PtIr (P4/nmm) was studied in MS1, where its volume per atom equals 14.3 Å3/atom.